[HISS] InGaZnO4 (IGZO) in P2/m, F_i-Hf_In pair, cations ordered, In site, first shell of 6 O with mean distance 2.19 Å, m_tot = 1 μB at q = +1 and 0 μB at q = 0, metastable (not lowest-energy) state at q = 0 (remark: this method missed its lab check): trap level Et − Ev (0/+) = 1.88 eV, trap depth Ec − Et (0/+) = 2.17 eV
[r²SCAN] Si2N2O in Cmc21, Mn on Si's site, net spin 2 μB at charge +1 and 3 μB at charge 0 (remark: this method missed its lab check): trap level Et − Ev (0/+) = 0.89 eV, trap depth Ec − Et (0/+) = 4.74 eV
[PBEsol on r2SCAN geometries] one extra Sr atom in carbon-doped silicon oxide (SiCOH) with a 1:3 methyl-to-Si ratio, ensemble mean over amorphous models, lowest-energy site in each (remark: not checked against measurements; the glass is a bond-switching model): trap level Et − Ev (0/2+) = 3.42 eV
[r²SCAN] wurtzite AlN in P63mc, Sc on Al's site next to Y on Al's site, in its lowest form at each charge (remark: its two charges lie on unlike sites or axes; not checked against measurements): trap level Et − Ev (-/0) = 4.74 eV, d(ET − EV)/dp, 0/-1 level = 18 meV/GPa, pressure coefficient of EC − ε(0/-1) = 24 meV/GPa
[r²SCAN] corundum (alumina), Ag_Al, total spin moment of 1 μB in the -1 charge state and 0 μB in the -2 charge state (remark: this method missed its lab check): trap level Et − Ev (2-/-) = 3.12 eV, trap depth Ec − Et (2-/-) = 4.03 eV
[r²SCAN] cubic cadmium telluride, v_Cd, charge-state-specific ground-state geometry (remark: not checked against measurements): trap level Et − Ev (2-/0) = 0.22 eV, d(ET − EV)/dp, 0/-2 level = -69 meV/GPa, pressure coefficient of EC − ε(0/-2) = 148 meV/GPa
[HSE] orthorhombic antimony trisulfide, Co_i (remark: a lower state may be missing; less sure for a partly filled d or f shell; a charge may not be stable; an unsure finite-size correction; this method missed its lab check): trap level Et − Ev (5-/0) = 1.60 eV, trap depth Ec − Et (5-/0) = 0.24 eV
[r²SCAN] diamond cubic Si in Fd-3m, S on Si's site next to S on Si's site, in its lowest form at each charge: trap level Et − Ev (0/+) = 0.69 eV, d(ET − EV)/dp, +1/0 level = -11 meV/GPa, pressure coefficient of EC − ε(+1/0) = -7 meV/GPa
[DD-r2SCAN] low quartz (silica), Tc_Si, total spin moment of 3 μB in the 0 charge state and 4 μB in the -1 charge state: trap level Et − Ev (-/0) = 6.29 eV, trap depth Ec − Et (-/0) = 4.29 eV
[r²SCAN] monoclinic hafnium oxide in P21/c, Ta_Hf-Ba_Hf pair, total spin moment of 0 μB in the +1 charge state and 1 μB in the 0 charge state (remark: one charge is never the lowest (negative U); this method missed its lab check): trap level Et − Ev (0/+) = 0.51 eV, trap depth Ec − Et (0/+) = 4.07 eV
[G0W0 from r2SCAN + r2SCAN relaxation energies] Si2CN4 (silicon carbodiimide nitride) in Aea2, Ag_Si (remark: less sure for a partly filled d or f shell; the host's gap may be too narrow; not converged with the cell's size; not checked against measurements): trap level Et − Ev (+/2+) = 1.17 eV, trap level Et − Ev (2-/-) = 2.78 eV
[HSE] rutile titanium dioxide in P42/mnm, Os_Ti, total spin moment of 1 μB in the -1 charge state and 0 μB in the -2 charge state (remark: the spin is unsure; depends on the cell's size): trap level Et − Ev (2-/-) = 3.04 eV, trap depth Ec − Et (2-/-) = 0.38 eV
[HSE] ferroelectric LiTaO3 in R3c, Ce on Ta's site (remark: less sure for a partly filled d or f shell; the host's gap is unsure; not checked against measurements): trap level Et − Ev (+/3+) = 1.16 eV, trap depth Ec − Et (+/3+) = 4.27 eV, trap level Et − Ev (-/+) = 1.24 eV, trap depth Ec − Et (-/+) = 4.19 eV, trap level Et − Ev (2-/-) = 4.14 eV, trap depth Ec − Et (2-/-) = 1.29 eV
[HISS] 4H-silicon carbide in P63mc, Cl_C-As_Si pair, on the hexagonal C and hexagonal Si sites, net moment 1 μB at charge +1 and 0 μB at charge 0 (remark: depends on the cell's size; this method missed its lab check): trap level Et − Ev (0/+) = 2.96 eV, trap depth Ec − Et (0/+) = 0.73 eV
[HSE] luzonite Ga0.75Al0.25As in P-43m, Ag_i, chemically ordered alloy (remark: a lower state may be missing; the guest may have taken a host atom's site; less sure for a partly filled d or f shell; this method missed its lab check): trap level Et − Ev (-/+) = 1.51 eV, trap depth Ec − Et (-/+) = 0.16 eV
[r²SCAN] diamond-cubic germanium in Fd-3m, Pd_Ge, charge-state-specific ground-state geometry (remark: the spin is unsure): trap level Et − Ev (0/+) = 0.02 eV, d(ET − EV)/dp, +1/0 level = -8 meV/GPa, pressure coefficient of EC − ε(+1/0) = 54 meV/GPa
[r2SCAN with HSE06 band edges] ordered Ga0.25Al0.75P in P-43m, Mg_i, chemically ordered alloy (remark: a lower state may be missing): trap level Et − Ev (0/2+) = 1.82 eV, trap depth Ec − Et (0/2+) = 0.49 eV
[r2SCAN+rVV10 with HSE06 band edges] 2H-molybdenum ditelluride in P63/mmc, Au_i (remark: a lower state may be missing; spin-orbit coupling matters here, and is left out; less sure for a partly filled d or f shell; a charge may not be stable): trap level Et − Ev (0/+) = 0.98 eV, trap depth Ec − Et (0/+) = 0.21 eV, trap level Et − Ev (-/0) = 0.99 eV, trap depth Ec − Et (-/0) = 0.20 eV
[HSE] α-germanium selenide in Pnma, Mn_i (remark: a lower state may be missing; less sure for a partly filled d or f shell; this method missed its lab check): trap level Et − Ev (0/2+) = 0.73 eV, trap depth Ec − Et (0/2+) = 0.64 eV
[HSE] tetragonal lead titanate in P4mm, Nb_Pb (remark: less sure for a partly filled d or f shell; the host's gap is unsure): trap level Et − Ev (2+/3+) = 1.72 eV, trap depth Ec − Et (2+/3+) = 1.39 eV, trap level Et − Ev (+/2+) = 2.58 eV, trap depth Ec − Et (+/2+) = 0.53 eV
[HISS] β-gallium oxide, v_Ga-Ca_Ga pair, 4-fold O-coordinated Ga site (mean distance 1.84 Å) and 4-fold O-coordinated Ga site (mean distance 1.84 Å), total magnetic moment 4 μB for q = +2 and 3 μB for q = +1, metastable configuration for q = +1 (remark: it has rearranged away from the named sites; one charge is never the lowest (negative U); the same atoms are lower as another defect; the spin is unsure; this method missed its lab check): trap level Et − Ev (+/2+) = 1.42 eV, trap depth Ec − Et (+/2+) = 3.97 eV
[G0W0 from r2SCAN + r2SCAN+rVV10 relaxation energies] AlSb (aluminum antimonide) in F-43m, Rh_Al (remark: spin-orbit coupling matters here, and is left out; less sure for a partly filled d or f shell; not converged with the cell's size; not checked against measurements): trap level Et − Ev (0/+) = 0.63 eV, trap level Et − Ev (-/0) = 0.99 eV
[r²SCAN] ZrSiO4 (zirconium silicate) in I41/amd, v_Zr, total spin moment of 1 μB in the +1 charge state and 0 μB in the 0 charge state (remark: the spin is unsure; this method missed its lab check): trap level Et − Ev (0/+) = 0.36 eV, trap depth Ec − Et (0/+) = 4.87 eV
[DD-RSH-CAM] ordered Ga0.875Al0.125As in F-43m, Na_Al, chemically ordered alloy (remark: spin-orbit coupling matters here, and is left out; may be too deep; a charge may not be stable; a less sure level): trap level Et − Ev (-/0) = 0.46 eV, trap depth Ec − Et (-/0) = 1.25 eV
[r²SCAN] ordered Hf0.5Zr0.5O2 in Pc, Sr_Hf-Sc_Hf pair, alloy with ordered site occupancies, energetically preferred defect structure taken separately for each charge (remark: the pair may not be bound; not checked against measurements): trap level Et − Ev (3-/-) = 0.78 eV, d(ET − EV)/dp, -1/-3 level = 9 meV/GPa, pressure coefficient of EC − ε(-1/-3) = 4 meV/GPa
[DD-RSH-CAM] A-type lanthanum oxide, Ga_La (remark: r2SCAN misplaces the host's 4f levels; the carriers may be the host's own; a charge may not be stable; the host's gap may be too wide): trap level Et − Ev (2+/3+) = 1.47 eV, trap depth Ec − Et (2+/3+) = 4.76 eV, trap level Et − Ev (0/2+) = 1.84 eV, trap depth Ec − Et (0/2+) = 4.39 eV
[HSE] ordered Mg0.125Zn0.875Se in F-43m, Cu_Mg, chemically ordered alloy (remark: less sure for a partly filled d or f shell; the host's gap may be too narrow; this method missed its lab check): trap level Et − Ev (-/0) = 0.86 eV, trap depth Ec − Et (-/0) = 1.63 eV
[HSE] ordered Ga0.125Al0.875N in Cm, Pd_i, chemically ordered alloy (remark: a lower state may be missing; not converged with the cell's size; less sure for a partly filled d or f shell; the host's gap may be too narrow; this method missed its lab check): trap level Et − Ev (0/+) = 1.85 eV, trap depth Ec − Et (0/+) = 3.38 eV
[DD-r2SCAN] cubic yttrium oxide in Ia-3, Si_Y-Al_Y pair, charge-state-specific ground-state geometry (remark: its two charges lie on unlike sites or axes; not checked against measurements): trap level Et − Ev (-/+) = 5.66 eV, d(ET − EV)/dp, +1/-1 level = 55 meV/GPa, pressure coefficient of EC − ε(+1/-1) = -25 meV/GPa
[HSE] ordered In0.5Al0.5P in P-4m2, vanadium at the indium position (remark: less sure for a partly filled d or f shell; this method missed its lab check): trap level Et − Ev (-/0) = 1.62 eV, trap depth Ec − Et (-/0) = 0.64 eV
[r²SCAN] bixbyite indium oxide in Ia-3, F_i-v_In pair, In site with 6 O ligands, mean bond length 2.19 Å, net spin moment 1 μB when the charge is -1 and 0 μB when it is -2 (remark: one charge is never the lowest (negative U); the same atoms are lower as another defect; it has rearranged away from the named sites; this method missed its lab check): trap level Et − Ev (2-/-) = 0.73 eV, trap depth Ec − Et (2-/-) = 0.93 eV
[HISS] wurtzite gallium nitride in P63mc, Mn_Ga-Ca_Ga pair, total spin moment of 4 μB in the -1 charge state and 5 μB in the -2 charge state (remark: the pair isn't bound at some charges; this method missed its lab check): trap level Et − Ev (2-/-) = 2.54 eV, trap depth Ec − Et (2-/-) = 1.52 eV